{"formula": "the reaction Co(acac)3(g) + 3/2 SiH3Cl(g) → CoSi(s) + 9/4 CH3CHCHC(CH3)O(g) + 1/2 SiHCl3(g) + 15/4 CO(g) + 7/2 H2(g)", "case": "acac: acetylacetonate", "xc": "rev-vdW-DF2", "remark": "this method missed its lab check, putting depositions too far uphill", "ΔE_elec of reaction [eV]": 5.03, "reaction Gibbs energy at 200 °C with all gaseous species at partial pressures of 1 bar [eV]": -1.22, "reaction Gibbs energy at 300 °C with all gaseous species at partial pressures of 1 bar [eV]": -2.36, "reaction Gibbs energy at 400 °C with all gaseous species at partial pressures of 1 bar [eV]": -3.50}
{"formula": "monoclinic (P21/c) Hf0.5Zr0.5O2 with Sr on 6.25% of the cation sites and compensating vacancies on 3.12% of the O sites", "case": "clamped to the polar phase's (111) plane at 0% biaxial strain, in its own lowest orientation, one quasi-random Hf15Zr15Sr2O62 cell", "xc": "r2SCAN+rVV10", "remark": "not checked against measurements; the monoclinic phase is strongly distorted", "shortest axis of the pseudocubic unit cell [angstrom]": 5.113, "intermediate pseudocubic lattice constant [angstrom]": 5.182, "longest pseudocubic lattice parameter [angstrom]": 5.418}
{"formula": "the gas-phase dissociative ionization e⁻ + Ti(C5Me5)(OMe)3 → Ti(C5Me5)(OMe)2⁺ + OCH3 + 2 e⁻", "xc": "PBE0-D3(BJ)//ωB97X-D3(BJ)", "remark": "not checked against measurements", "thermochemical threshold at 0 K [eV]": 9.31}
{"formula": "(101)-oriented α-cristobalite SiO2 with a single-silanol surface concentration of 4.9 × 10¹⁴ cm⁻²", "case": "surface O atom (bonded to Si, and to Hf of the adsorbate; 0.3 Å below the adsorbate-free surface's top heavy atom) beside the adsorbed product of the step O-HfCl3* + MeOH → O-HfCl2(OMe)* + HCl (earlier: HfCl4 binds at O-H and loses Cl as HCl), coverage 0.61 per nm²", "xc": "r2SCAN ΔSCF on r2SCAN+rVV10 geometries", "remark": "its lab check passed, but had no case like this; the product may have lower forms", "O 1s core ionization energy (relative to the vacuum level of the surface with no adsorbate, calibrated using one experimental peak) [eV]": 537.10, "O 1s CLS relative to the substrate component [eV]": -0.87, "O 1s core-level shift excluding final-state screening, relative to the same line of the substrate [eV]": -0.27, "final-state (screening) contribution to the O 1s binding energy shift from the substrate line [eV]": -0.60}
{"formula": "freestanding (001)-oriented monoclinic HfO2 (P21/c) thin film with a thickness of 6 cation layers", "case": "in-plane lattice relaxed, with areas as cut, bare", "xc": "HSE06 on r2SCAN+rVV10 geometries", "remark": "not checked against measurements; the k-mesh can miss a band edge", "IP (average of both sides) [eV]": 8.65, "electron affinity averaged over both surfaces [eV]": 2.92, "calculated energy gap (counting any surface states) [eV]": 5.73}
{"formula": "a free-standing (111) film of 5 cation layers cut from polar orthorhombic (Pca21) ZrO2", "case": "polar axis c, at +1.5% biaxial strain, with 1 × (OH⁻ added on the positive face and H⁺ added on the negative face) per 47 Å² cell", "xc": "r2SCAN+rVV10", "remark": "not checked against measurements", "average net cation charge from Bader analysis in cation layer 1, counted from the face with positive bound charge [e]": 2.65, "average net cation charge from Bader analysis in cation layer 2, counted from the face with positive bound charge [e]": 2.68, "average net cation charge from Bader analysis in cation layer 3, counted from the face with positive bound charge [e]": 2.69, "average net cation charge from Bader analysis in cation layer 4, counted from the face with positive bound charge [e]": 2.68, "average net cation charge from Bader analysis in cation layer 5, counted from the face with positive bound charge [e]": 2.65}
{"formula": "clean (110) facet of W", "case": "reaction C2H5O* → C2H4 + OH* at a full inhibitor layer of ethanol (bound by EtOH → C2H5O* + ½ H2; 6.7 per nm²), 1.48 nm² cell", "xc": "transition-state theory on optB88-vdW//r2SCAN+rVV10", "remark": "r2SCAN+rVV10 missed its lab check on layers' densities and losses; the loss may only thin the layer; with estimated vibrations", "log10 of the net rate per site in s⁻¹ at 150 °C, for this reaction in the absence of competing ones": -6.9, "log10 of the net rate per site in s⁻¹ at 250 °C, for this reaction in the absence of competing ones": -3.0, "log10 of the net rate per site in s⁻¹ at 350 °C, for this reaction in the absence of competing ones": -0.3, "log10 of the net rate per site in s⁻¹ at 450 °C, for this reaction in the absence of competing ones": 1.6}
{"formula": "polar dissociation of an isolated GaHI molecule to GaI⁺ and H⁻ by electron impact", "xc": "ωB97M-V//ωB97X-D3(BJ)", "remark": "not checked against measurements", "thermochemical threshold at 0 K [eV]": 9.34}
{"formula": "first intermediate in the aqueous cleavage of the Si-Ge bond of Si(OSiH3)(GeH3)2-GeH3 (a cluster model of SiGe under its native oxide) by F⁻", "case": "3 further explicit waters, etchant at 1 mol/L, associative path; at this point: adduct", "xc": "B3LYP-D4/C-PCM", "distance between the central Si and the leaving Ge [angstrom]": 2.402, "new-bond length d(Si–F) [angstrom]": 1.830, "angle θ between the newly formed bond and the bond to the leaving group (LG) [deg]": 91}
{"formula": "substitutional P on the Rh site 0.8 Å below the Si-terminated (011) surface of MnP-type RhSi", "case": "axes b < a < c, P relaxes off the site", "xc": "rev-vdW-DF2", "remark": "this method missed its lab check on pure metals; metastable, as the impurity lies lower away from the site; reference state: a whole plane shifted sideways, so it may depend on the slab's size", "segregation energy E_seg with respect to the same type of site at a depth of 3.3 Å (negative if this site is favoured) [eV]": -0.99}
{"formula": "the Σ3 (111)[1-10] symmetric tilt grain boundary in fluorite NiSi2", "xc": "RPBE", "remark": "not checked against measurements", "grain boundary energy [J m-2]": 0.629}
{"formula": "the gas-phase dissociative ionization e⁻ + MoO2Cl2(NHMe2) → MoOCl2(NHMe2)⁺ + O + 2 e⁻", "xc": "r2SCAN-D4//ωB97X-D3(BJ)", "remark": "not checked against measurements", "thermochemical threshold at 0 K [eV]": 12.95}
{"formula": "a-In–Ga–Zn–O with cation ratio In:Ga:Zn = 3:1:2", "case": "O atom (neighbours Zn at 1.88 Å (which has 4 O), Zn at 1.91 Å (4 O), In at 2.14 Å (6 O)), defect-free, quenched sample 2, 1 eV broadening, energy scale calibrated to ZnO's measured peak", "xc": "r2SCAN with a full core hole", "remark": "such values missed their lab check; a learned potential made the glass", "O K-edge onset energy (σ = 0.25 Mb) [eV]": 531.54, "centroid energy of the O K-edge absorption spectrum between 528 and 548 eV [eV]": 538.49, "location of the 1st of 3 maxima in the O K-edge absorption cross-section [eV]": 534.1, "E_peak (O K-edge XAS, 2nd of 3 peaks) [eV]": 540.3, "energy position of peak 3 of 3 in the O K-edge absorption spectrum [eV]": 546.2}
{"formula": "amorphous Si3N4 with 4.3 NH2 and 4.3 NH per nm²", "case": "HfCl4 adsorbed on a full inhibitor layer of butanal (bound by butanal → C4H8O*; 0.9 per nm²), 1.16 nm² cell", "xc": "HSE06-D3(BJ)//r2SCAN+rVV10", "remark": "not checked against measurements; one patch of a glass that a learned potential made; the slab has a lower form", "E_ads of the molecule (negative = bound) [eV]": -2.16}
{"formula": "gas-phase abstraction from NbBr5 by atomic hydrogen to form NbBr4 and HBr", "xc": "transition-state theory with Eckart tunneling on PW6B95-D3(BJ)//ωB97X-D3(BJ)", "remark": "not checked against measurements", "decadic logarithm of the reaction rate constant in cm³ per molecule per second at 100 °C in the high-pressure limit": -10.0, "decadic logarithm of the reaction rate constant in cm³ per molecule per second at 200 °C in the high-pressure limit": -9.9, "decadic logarithm of the reaction rate constant in cm³ per molecule per second at 300 °C in the high-pressure limit": -9.9, "decadic logarithm of the reaction rate constant in cm³ per molecule per second at 400 °C in the high-pressure limit": -9.8}
{"formula": "aqueous species GeF2(OH)4²⁻", "case": "octahedral, singlet", "xc": "ωB97M-V/SMD//B3LYP-D4 with no outer waters", "min. Ge-F Wiberg bond order (WBO)": 0.45, "largest Wiberg index of any bond between germanium and fluorine": 0.46, "smallest WBI between Ge and coordinated OH⁻": 0.56, "Ge–OH Wiberg bond order (highest value)": 0.58}